| Crystal | Symmetry | System | Method | Remark | Formation energy with Fermi level in mid gap [eV] |
|---|---|---|---|---|---|
| pyrochlore LHO | - | Hf on the La site, in the growth that favours it most | r²SCAN with HSE06 band edges | - | -0.45 |
| Hf3Ba4O10 | I4/mmm, No. 139 | Hf on the Ba site, site 4e at 0 0 0.3, in the growth that favours it most | r²SCAN with HSE06 band edges | further charges may be stable | 0.41 |
| BiYO3 | R3c, No. 161 | Bi on the Y site, in the growth that favours it most | r²SCAN with HSE06 band edges | further charges may be stable | 0.35 |
| calcite-type magnesium carbonate | - | Sc atom occupying a Mg lattice site, in the growth that favours it most | r²SCAN with HSE06 band edges | - | 0.43 |
| aluminium oxide (Al2O3) | Pbcn, No. 60 | Mn atom occupying an Al lattice site, in the growth that favours it most | r²SCAN with HSE06 band edges | further charges may be stable | 0.83 |
| barium titanium oxide (BaTiO3) | C222_1, No. 20 | Cl atom occupying an O lattice site, site 4b at 0 0.52 0.25, in the growth that favours it most | r²SCAN with HSE06 band edges | further charges may be stable | 0.04 |
| BaIn2O4 | P21/m | Gd on In's site, site 2e at 0.35 0.25 0.87, in the growth that favours it most | r²SCAN with HSE06 band edges | - | 0.40 |
| wolframite-type GaTaO4 | P2/c | W on Ta's site, in the growth that favours it most | r²SCAN with HSE06 band edges | - | -0.67 |
| SnHf3O8 | P2, No. 3 | F atom occupying an O lattice site, site 2e at 0.28 0.21 0.82, in the growth that favours it most | r²SCAN with HSE06 band edges | - | -0.19 |
| indium orthoniobate (InNbO4) | C2/m, No. 12 | Cl atom occupying an O lattice site, site 4i at 0.13 0 0.99, in the growth that favours it most | r²SCAN with HSE06 band edges | further charges may be stable | 0.40 |
| Cs3LiTi7O16 | P1 | Ba on Cs's site, site 1a at 0.69 0.32 1.02, in the growth that favours it most | r²SCAN with HSE06 band edges | further charges may be stable | -0.67 |
| BiAgF4 | P4/mmm, No. 123 | Zr atom occupying a Bi lattice site, in the growth that favours it most | r²SCAN with HSE06 band edges | further charges may be stable | 1.03 |
| RbNbO3 | P4mm | W on Nb's site, in the growth that favours it most | r²SCAN with HSE06 band edges | further charges may be stable | -0.70 |
| rutile titanium(IV) oxide | P4_2/mnm, No. 136 | Mg atom occupying a Ti lattice site, in the growth that favours it most | r²SCAN with HSE06 band edges | further charges may be stable | 0.73 |
| ordered Ga1.5Al0.5O3 | P-1, No. 2 | Al interstitial, in the growth that favours it most | r²SCAN with HSE06 band edges | - | 1.54 |
| Ba3(BO3)P | P63/mmc | K on Ba's site, site 4f at 1/3 2/3 0.6, in the growth that favours it most | r²SCAN with HSE06 band edges | further charges may be stable | -0.07 |
| LaGeBO5 | P31 | Ge on B's site, in the growth that favours it most | r²SCAN with HSE06 band edges | further charges may be stable | 0.77 |
| Ruddlesden-Popper ZrBa2O4 | - | Cl atom occupying an O lattice site, site 4e at 0 0 0.16, in the growth that favours it most | r²SCAN with HSE06 band edges | further charges may be stable | -0.25 |
| AgKO | I4/mmm, No. 139 | K interstitial, in the growth that favours it most | r²SCAN with HSE06 band edges | - | 0.71 |
| SnTiBa2O6 | Fm-3m, No. 225 | Fe atom occupying a Sn lattice site, in the growth that favours it most | r²SCAN with HSE06 band edges | further charges may be stable | 0.05 |
| YAlO3 | Pnma | Mn on Y's site, in the growth that favours it most | r²SCAN with HSE06 band edges | - | 0.61 |
| Pb2NbO2(SeO3)2Cl | P21 | Cl on O's site, site 2a at 0.33 0.51 0.76, in the growth that favours it most | r²SCAN with HSE06 band edges | - | 0.82 |
| PdBaTeO6 | P312, No. 149 | Ba on the Pd site, in equilibrium with the phases into which the crystal would decompose | r²SCAN with HSE06 band edges | further charges may be stable | 4.87 |
| ordered W0.5Mo0.5O3 | Amm2, No. 38 | Nb atom occupying a Mo lattice site, in the growth that favours it most | r²SCAN with HSE06 band edges | - | 1.29 |
| TaBi3O7 | P-1, No. 2 | Mn atom occupying a Ta lattice site, site 1b at 0 0 0.5, in the growth that favours it most | r²SCAN with HSE06 band edges | further charges may be stable | 0.16 |
| ordered Hf0.75Ti0.25O2 | P-1, No. 2 | Ti interstitial, in the growth that favours it most | r²SCAN with HSE06 band edges | further charges may be stable | -0.70 |
| Bi3InMo2O12 | C2/c | Pb on Bi's site, site 4e at 0 0.16 0.25, in the growth that favours it most | r²SCAN with HSE06 band edges | - | 0.40 |
| TaLaBa2O6 | P2_1/c, No. 14 | H interstitial defect, in the growth that favours it most | r²SCAN with HSE06 band edges | - | 0.64 |
| ordered Sn0.25Ge0.75O2 | Immm, No. 71 | Al atom occupying a Sn lattice site, in the growth that favours it most | r²SCAN with HSE06 band edges | further charges may be stable | 0.41 |
| PtCdGeO5 | C2/c, No. 15 | Sb atom occupying a Ge lattice site, in equilibrium with the phases into which the crystal would decompose | r²SCAN with HSE06 band edges | further charges may be stable | 2.44 |
| barium cadmium tantalate (Ba3CdTa2O9) | P-3m1, No. 164 | La atom occupying a Ba lattice site, site 2d at 1/3 2/3 0.34, in the growth that favours it most | r²SCAN with HSE06 band edges | further charges may be stable | 0.17 |
| Ba2P2TeO9 | P-1 | K on Ba's site, site 2i at 0.37 0.81 0.42, in the growth that favours it most | r²SCAN with HSE06 band edges | further charges may be stable | -0.08 |